* In7PAsSb5 (P1), V_In⁰ (site 2 of 7), supercell size: 28 atoms: HSE calculated gap between filled and empty levels 0.000 eV
* Mg5Sb(100) (Cmmm), thickness t = 4.4 Å: GGA-PBEsol work function 3.9 eV
* Pd3Au12In (P4/mmm), V_Pd⁰ (site 2 of 2), 32-atom cell, chemical potentials of the pure elements: LDA (remark: doubtful: it includes the strain energy of another functional's geometry) formation energy 1.4 eV
* Y5Ge3 (P6_3/mcm), Sc_Y (8-fold site), 1-in-20 replacement: optB88-vdW (remark: doubtful: it includes the strain energy of another functional's geometry) substitution energy 0.1 eV
* Ti4Co7Ge6 (Im-3m), As substituting for Co (6-fold site), 1 in 14: MVS (remark: doubtful) net spin moment of the cell 14.64 μB
* Cd2OS (Cm), (010) surface, 7.7 Å film: GGA-PBEsol ionization potential 5.9 eV
* Zr2Sn2S7Se (P3m1), Br_S (site 5 of 7), dopant: Br, 3.57%: HSE06+D3(BJ) calculated widest gap near the Fermi level 1.000 eV, calculated gap between filled and empty levels 0.000 eV
* BaSr3Zn2 (P4mm): HISS calculated band gap 0.0 eV